r2SCAN predicts that interstitial H in amorphous In-Ga-Zn oxide (In:Ga:Zn = 3:1:2) (mean over sites) (remark: a learned potential made the glass; not checked against measurements; some of its traps are shallow in r2SCAN, and may ionise in a larger cell) has a reaction energy ΔE for converting the hydride to OH beside two trapped electrons in the -1 charge state of -0.24 eV. r2SCAN gives interstitial H in amorphous In-Ga oxide (In:Ga = 1:1) (mean over sites) (remark: a learned potential made the glass; not checked against measurements; some of its traps are shallow in r2SCAN, and may ionise in a larger cell) a reaction energy ΔE for converting the hydride to OH beside two trapped electrons in the -1 charge state of -0.35 eV. DD-PBE0 gives H_i defect in amorphous In-Ga-Zn oxide, cation ratio In:Ga:Zn = 2:1:2 (mean over sites) (remark: a learned potential made the glass; not checked against measurements; some of its traps are shallow in r2SCAN, and may ionise in a larger cell) a reaction energy ΔE for converting the hydride to OH beside two trapped electrons in the -1 charge state of -0.48 eV. DD-PBE0 predicts that interstitial H in non-crystalline In-Ga oxide of metal ratio In:Ga = 1:5 (mean over sites) (remark: a learned potential made the glass; not checked against measurements; some of its traps are shallow in r2SCAN, and may ionise in a larger cell) has a reaction energy ΔE for converting the hydride to OH beside two trapped electrons in the -1 charge state of -0.26 eV. HSE06 (relaxed in HSE06) predicts that interstitial H in non-crystalline Ga-Zn oxide of metal ratio Ga:Zn = 2:1 (mean over sites) (remark: a learned potential made the glass; not checked against measurements; some of its traps are shallow in r2SCAN, and may ionise in a larger cell) has a reaction energy ΔE for converting the hydride to OH beside two trapped electrons in the -1 charge state of -0.17 eV. r2SCAN gives interstitial H in amorphous In-Ga-Zn oxide (In:Ga:Zn = 1:2:1) (mean over sites) (remark: a learned potential made the glass; not checked against measurements; some of its traps are shallow in r2SCAN, and may ionise in a larger cell) a reaction energy ΔE for converting the hydride to OH beside two trapped electrons in the -1 charge state of -0.22 eV. HSE06 predicts that interstitial H in amorphous In-Ga-Zn oxide (In:Ga:Zn = 1:3:6) (mean over sites) (remark: a learned potential made the glass; not checked against measurements; some of its traps are shallow in r2SCAN, and may ionise in a larger cell) has a reaction energy ΔE for converting the hydride to OH beside two trapped electrons in the -1 charge state of -0.28 eV. HSE06 predicts that H_i defect in amorphous In-Ga-Zn oxide, cation ratio In:Ga:Zn = 1:1:4 (mean over sites) (remark: a learned potential made the glass; not checked against measurements; some of its traps are shallow in r2SCAN, and may ionise in a larger cell) has a reaction energy ΔE for converting the hydride to OH beside two trapped electrons in the -1 charge state of -0.45 eV.